Q: What does HSE06 + spin-orbit coupling give for the Ga0.5625In0.4375As/Al0.125Ga0.875As0.1875Sb0.8125 heterojunction, pseudomorphic on In0.375Al0.625As(001)?
A: The conduction band lineup (Al0.125Ga0.875As0.1875Sb0.8125 measured from Ga0.5625In0.4375As) is 0.782 eV, the valence band lineup (Ga0.5625In0.4375As measured from Al0.125Ga0.875As0.1875Sb0.8125) is -0.680 eV, the calculated Eg(In0.4375Ga0.5625As) is 0.719 eV and the calculated Eg(Al0.125Ga0.875As0.1875Sb0.8125) is 0.821 eV.

Task: estimate the HSE06 + spin-orbit coupling result for Si0.09375Ge0.90625/Si0.9375Sn0.0625 on Si0.375Ge0.625(001).
Answer: conduction band lineup (Si0.9375Sn0.0625 measured from Si0.09375Ge0.90625) -0.581 eV, valence band lineup (Si0.09375Ge0.90625 measured from Si0.9375Sn0.0625) 0.563 eV, calculated Eg(Si0.09375Ge0.90625) 0.802 eV and calculated Eg(Si0.9375Sn0.0625) 0.784 eV

Task: estimate the HSE06 + spin-orbit coupling result for In0.3125Ga0.6875As/In0.25Al0.1875Ga0.5625As on In0.25Al0.75As(001).
Answer: conduction band lineup (In0.25Al0.1875Ga0.5625As measured from In0.3125Ga0.6875As) 0.264 eV, valence band lineup (In0.3125Ga0.6875As measured from In0.25Al0.1875Ga0.5625As) 0.108 eV, calculated Eg(In0.3125Ga0.6875As) 0.801 eV and calculated Eg(In0.25Al0.1875Ga0.5625As) 1.17 eV

Q: What does HSE06 + spin-orbit coupling give for the cadmium telluride/Mg0.6875Zn0.3125Te heterojunction, pseudomorphic on CdTe(110)?
A: The conduction band lineup (Mg0.6875Zn0.3125Te measured from CdTe) is 0.641 eV, the valence band lineup (CdTe measured from Mg0.6875Zn0.3125Te) is 0.367 eV, the calculated Eg(CdTe) is 1.27 eV and the calculated Eg(Zn0.3125Mg0.6875Te) is 2.27 eV.